Calculated properties

rhombohedral WTe3O12 in No. 148; r2SCAN; density: 6.691 g/cm³; mean distance to the nearest neighbour: 1.906 Å; lattice constant a: 4.990 Å; lattice constant c: 26.19 Å; mean distance from Te to its 6 nearest neighbours: 1.910 Å; mean distance from W to its 6 nearest neighbours: 1.905 Å
orthorhombic BaGa2Te4 in No. 66; r2SCAN; density: 5.180 g/cm³; mean distance to the nearest neighbour: 2.774 Å; lattice constant a: 6.791 Å; lattice constant b: 12.16 Å; lattice constant c: 12.22 Å; mean distance from Ba to its 8 nearest neighbours: 3.620 Å
Cs4Ca2Cl4IBr3 in Amm2; HSE06; density: 3.364 g/cm³; mean distance to the nearest neighbour: 3.079 Å; lattice constant a: 7.718 Å; lattice constant b: 7.720 Å; lattice constant c: 18.56 Å; mean distance from I to its nearest neighbour: 3.170 Å
Cd4SeS3 in Amm2; PBEsol; density: 4.809 g/cm³; mean distance to the nearest neighbour: 2.523 Å; lattice constant a: 4.196 Å; lattice constant b: 10.06 Å; lattice constant c: 10.22 Å; mean distance from Se to its 4 nearest neighbours: 2.622 Å
monoclinic In3GaAl2As5P in No. 8; HSE06; density: 4.837 g/cm³; mean distance to the nearest neighbour: 2.471 Å; lattice constant a: 13.72 Å; lattice constant b: 4.133 Å; lattice constant c: 11.71 Å; β of the conventional cell: 115.3 °
rhombohedral InFe3Ir4O14 in No. 166; PBEsol (remark: not the ground state); density: 9.107 g/cm³; mean distance to the nearest neighbour: 1.989 Å; lattice constant a: 6.888 Å; lattice constant c: 16.98 Å; mean distance from In to its 8 nearest neighbours: 2.319 Å; mean distance from Fe to its 8 nearest neighbours: 2.237 Å
tetragonal Ir4Pt2AlCo5 in No. 139; PBEsol (remark: doubtful); density: 16.14 g/cm³; mean distance to the nearest neighbour: 2.573 Å; lattice constant a: 3.756 Å; lattice constant c: 21.59 Å; mean distance from Al to its 12 nearest neighbours: 2.634 Å; mean distance from Co to its 12 nearest neighbours: 2.616 Å
monoclinic CsRbAg6S4 in No. 12; HSE06; density: 4.209 g/cm³; mean distance to the nearest neighbour: 2.610 Å; lattice constant a: 16.35 Å; lattice constant b: 5.977 Å; lattice constant c: 10.34 Å; β of the conventional cell: 129.1 °